DFT results

Q: What does PBEsol ΔSCF on r2SCAN+rVV10 geometries give for a surface Si atom (bonded to 3 O, and to O of the adsorbate; 2.4 Å below the adsorbate-free surface's top heavy atom) beside reacted atomic O (turned into ClO (with Cl from the slab, on Si)) on low-cristobalite SiO2(101) with surface chlorine at an areal density of 4.9 nm⁻² (surface concentration Γ = 0.61 nm⁻²) (remark: its lab check passed, but had no case like this; other products may be lower)?
A: The Si 2p3/2 core ionization energy (relative to the vacuum level of the surface with no adsorbate, calibrated using one experimental peak) is 108.81 eV and the ΔBE(Si 2p3/2) vs. the substrate peak is 0.04 eV.

Q: What does PBEsol ΔSCF on r2SCAN+rVV10 geometries give for a Si atom (in SiH3; bonded to 3 H, and to Cl of the surface) of reacted Si2H6 (split into ClH3Si (with Cl from the slab, with no bond to the surface) and SiH3 (on Si)) on Cl–Si(100)(2×1) with one Si–Cl bond per dimer atom (surface concentration Γ = 0.85 nm⁻²) (remark: its lab check passed, but had no case like this; other products may be lower)?
A: The Si 2p3/2 core ionization energy (relative to the vacuum level of the surface with no adsorbate, calibrated using one experimental peak) is 106.67 eV and the ΔBE(Si 2p3/2) vs. the substrate peak is 1.66 eV.